crystal & space group & system & functional & remark & result \\
\hline
BaGe5 & Imma & (110) surface, 8.4 Å film & GGA-PBEsol & - & average nearest-neighbor distance 2.685 angstrom; film thickness (nucleus to nucleus) 8.390 angstrom; minimum nearest-neighbour distance 2.475 angstrom \\
monoclinic MnCu$_5$ & P2/m, no. 10 & (001)-oriented surface, t$_{film}$ = 19.0 Å & GGA-PBEsol & - & E$_{vac}$ − E$_F$ 4.77 eV \\
monoclinic BiSbTe$_3$ & P2/m, no. 10 & - & r2SCAN+D4 & - & computed smallest valence-to-conduction band gap at the same k-point 0.308 eV \\
tetragonal GeO$_2$ & - & (100)-oriented surface, t$_{film}$ = 20.1 Å & HSE06@PBE & - & electron affinity (EA) 6.40 eV \\
monoclinic C$_3$Si$_3$N$_8$ & Pm, no. 6 & - & r²SCAN & doubtful & heat of formation -0.09 eV/atom \\
4H-Ge & P6$_3$/mmc, no. 194 & (0001)-oriented surface, 19.7 Å thick hydrogen-passivated film & PBE0 & - & electron affinity (EA) 3.46 eV \\
rhombohedral In$_2$CS & R3m, no. 160 & (11$\bar{2}$0)-oriented surface, t$_{film}$ = 7.7 Å & HSE & - & electron affinity (EA) 4.13 eV \\
monoclinic ordered Sc$_{0.25}$Ga$_{0.25}$Al$_{0.5}$N & Pm, no. 6 & - & mBJ & - & computed largest spacing between adjacent energy levels near the Fermi level 4.271 eV; computed energy gap between occupied and unoccupied states 4.271 eV \\